Computed values

rhombohedral IrCo3Pt in R3m by LDA -> calculated E_g 0.00 eV
orthorhombic Cs3Na6SbAs2O12 in I222, under +4.5% shear between [010] and [001] by AM05 -> calculated E_g 3.03 eV
trigonal Hf3SSeTe4 in P3m1, 6 GPa by r2SCAN+D3(BJ) -> calculated E_g 0.00 eV
Co3Si in P63/mmc, +3% uniaxial strain along [0001], other dimensions held by PBEsol -> calculated E_g 0.00 eV; vs experiment: unstrained Co3Si (phase not stated): band gap = 0 eV (metallic, no gap)
monoclinic CaGa4O7 in C2/c, uniaxial strain ε = +2.4% along [100] by HSE06 -> calculated E_g 4.46 eV
trigonal MnScSb2 in P-3m1 by TASK -> calculated E_g 0.00 eV
hexagonal ScHf3C2Te2 in P-6m2 by HSE06 -> calculated E_g 0.00 eV
tetragonal Mg5RhAg in P4/mmm by PBEsol -> calculated E_g 0.00 eV
tetragonal EuAuZn2Ge in I4mm by HSE06 -> calculated E_g 0.00 eV
As2S3 in P-1, +1.5% uniaxial strain along [010] by sX-LDA -> calculated E_g 2.42 eV; vs experiment: unstrained As2S3 (amorphous): optical gap = 2.34 eV (optical absorption)
Pb4GeSe2Te3 in I4mm, on the lattice of Pb4SnSe2Te3 by LC-ωPBE+SOC -> calculated E_g 3.39 eV
triclinic FeRh2S4 in P-1 by GAM -> calculated E_g 0.00 eV
tetragonal Fe4Ni2GaSn in P-4m2 by PBEsol -> calculated E_g 0.00 eV
orthorhombic Co2Ni3Si10 in Immm, -1.2% (001) biaxial strain by PBEsol -> calculated E_g 0.00 eV
rhombohedral InAlS3 in R3c, +1% (0001) biaxial strain by mBJ -> calculated E_g 2.65 eV
CrPtF6 in P-1, no spin by HISS (remark: doubtful) -> calculated E_g 2.43 eV
2H-ScCuO2, under +1.2% shear between [1-100] and [11-20] by DD-r2SCANH -> calculated E_g 3.97 eV; vs experiment: unstrained ScCuO2 (phase not stated): optical gap = 3.3 eV
wurtzite-stannite Cu2HgGeS4 in Pmn21, +0.75% (010) biaxial strain by HSE06 -> calculated E_g 1.25 eV; vs experiment: unstrained Cu2HgGeS4 (high-temperature orthorhombic, Pmn21): band gap = 1.6 eV
orthorhombic RbLi2BrCl2 in Immm, uniaxial strain ε = -1.6% along [010] by LDA -> calculated E_g 4.87 eV
tetragonal TiTa2Cu in P4mm by PBEsol+SOC -> calculated E_g 0.00 eV
orthorhombic ZrS3 in Cmcm by HSE06+D3 -> calculated E_g 1.87 eV; vs experiment: ZrS3 (ZrSe3 type, P21/m): optical gap = 2.2 eV (optical absorption)
orthorhombic CuZn2AlTe4 in Aem2 by r2SCAN0 -> calculated E_g 2.76 eV
ScSe3 in Cmcm, +1.2% uniaxial strain along [010] by LDA -> calculated E_g 0.00 eV
hollandite-type MnO2 by AM05 (remark: not the ground state) -> calculated E_g 0.42 eV; vs experiment: band gap = 1.3 eV (α)